AgCuIn2Se4 (I-42m), (100)-oriented surface, 8.9 Å slab | HSE06 | ionization potential (IP) 6.2 eV
ordered In0.6Ga0.4As0.6Sb0.4 (Imm2), (100)-oriented surface, 6.5 Å slab | HSE06 | ionization potential (IP) 4.9 eV
Pd3V2S8 (P-3m1), sheet, 3 layers | vdW-DF | ionization potential (IP) 6.7 eV
La2PbI2 (P-3m1), 2D sheet, 1-layer | HLE17 | ionization potential (IP) 5.7 eV
CsO (cesium peroxide) (Cmce), (110)-oriented surface, 15.9 Å slab | r²SCAN | ionization potential (IP) 2.0 eV
In2GeTe (I-42d), (110)-oriented surface, 6.8 Å slab | PBEsol | ionization potential (IP) 4.7 eV
ordered ZnS0.25Se0.75 (Cm), (010)-oriented surface, 9.8 Å slab | BEEF-vdW | ionization potential (IP) 6.0 eV
CoTeI (C2/m), 2D sheet, 1-layer | r2SCAN+rVV10 | ionization potential (IP) 5.2 eV
CdBr2 (cadmium bromide) (R-3m), 2D sheet, 3L | optB86b-vdW | ionization potential (IP) 7.4 eV
SnGeSeTe (Cc), (010) surface, 4.2 Å film | HISS | ionization potential (IP) 5.2 eV
SnZnSSe (P3m1), sheet, 1 layer | TASK (remark: doubtful) | ionization potential (IP) 5.9 eV
Ra2LaOsO6 (Fm-3m), (110)-oriented surface, 12.2 Å slab | r²SCAN (remark: not the ground state) | ionization potential (IP) 3.0 eV